Simulation summary

We ran rMS-RPBEl on AuPd2AgSn2 (P3m1) and found that its computed band gap is 0.0 eV.

We ran HSE06 on Bi2Sr5OSe (P4/mmm) and found that its elastic constant C33 is 78.82 GPa, its elastic constant C44 is 23.35 GPa, its Poisson's ratio (Hill average) is 0.226, its longitudinal speed of sound in a polycrystal is 3.754 km/s, its transverse speed of sound in a polycrystal is 2.235 km/s and its elastic Debye temperature is 231.7 K.